formula; space group; case; functional; remark; highest zone-center phonon [cm⁻¹]
PdSr3Ba; Pm-3m; -; DFT (LDA); without LO-TO splitting; 143
Pt2Se3Te; P3m1; at 0.5 GPa; rVV10; without LO-TO splitting; 201
Ir2Nb; I4/mmm; -; DFT-PBEsol; without LO-TO splitting; 188
L12 ZrRh3; Pm-3m; +3.6% biaxial strain in the (111) plane; hybrid DFT (HSE06); without LO-TO splitting; 215
Pt4SiGe3; Pmm2; on the lattice of Sn4SiGe3; DFT (r2SCAN); without LO-TO splitting; 268
Cd4SnTe5; Immm; -; DFT (LDA); without LO-TO splitting; 132
MnP; Cmcm; -; DFT (r2SCAN); without LO-TO splitting; 491
GaHf2C; P63/mmc; -; DFT-PBEsol; without LO-TO splitting; 611
Mn; R-3m; -2% biaxial strain in the (0001) plane; DFT (r2SCAN); without LO-TO splitting; 285
Ba4AsP11; P1; -; DFT (r2SCAN); without LO-TO splitting; 460
AuCs5I4; I4/mmm; -; DFT-PBEsol; without LO-TO splitting; 75
L12 Pt3Sn; Pm-3m; -2% biaxial strain in the (001) plane; PET-OMat-S (machine-learned potential); without LO-TO splitting; 177